First-principles data

crystal & space group & functional & λ$_{dip}$ (reflectance) [nm] & reflectance at the local minimum of the reflection spectrum [%] \\
\hline
Sn$_{3}$AgPt$_{4}$La$_{2}$ & P$\bar{4}$m2 & r2SCAN & 430 & 38 \\
Al$_{3}$Au$_{3}$La & Pmmn & r2SCAN & 510 & 48 \\
Al$_{3}$NiY$_{3}$Ge$_{2}$ & P$\bar{6}$2m & r2SCAN & 600 & 46 \\
GaHf$_{4}$Ge & I422 & r2SCAN & 480 & 42 \\
Fe$_{7}$Sc$_{4}$Ge$_{6}$ & Im$\bar{3}$m & r2SCAN & 420 & 42 \\
Zn$_{2}$Ir$_{3}$Mg$_{3}$B & P$\bar{6}$2m & r2SCAN & 740 & 44 \\
Pd$_{4}$SrK & F$\bar{4}$3m & r2SCAN & 580 & 50 \\
In$_{6}$AgSr$_{2}$ & P$\bar{3}$m1 & r2SCAN & 430 & 59 \\
Ag$_{5}$PTe$_{2}$S$_{4}$ & Amm2 & r2SCAN & 500 & 28 \\
SnTiPt$_{2}$ & Cmcm & r2SCAN & 400 & 49 \\
HfMg$_{4}$ & I4/mmm & r2SCAN & 630 & 66 \\
Ga$_{2}$MnV & P4/mmm & r2SCAN & 450 & 42 \\